crystal & symmetry & system & functional & remark & result \\
\hline
BAs & F-43m & 90° Shockley partial, Burgers vector 1/6⟨112⟩, line along ⟨110⟩, glide plane (111), core structure: glide set, with the single-period reconstruction, dipole array with cores 16 Å apart & r2SCAN & not checked against measurements; the cell has little or no gap, so it may not be converged & smallest bond angle (at the B core) 95 degrees; largest bond angle (at the B core) 133 degrees \\
the reaction CH3C(C)CH* → CH3CC* + CH* on Mo(110) & - & - & harmonic transition-state theory on optB88-vdW//rev-vdW-DF2 & the same calculation in rev-vdW-DF2 missed its lab check on barriers & log10 of the forward rate constant in s⁻¹ (200 °C) 7.6; log10 of the forward rate constant in s⁻¹ (300 °C) 8.5; log10 of the forward rate constant in s⁻¹ (400 °C) 9.1; log10 of the backward rate constant in s⁻¹ (300 °C, per site at unit coverages) 0.8 \\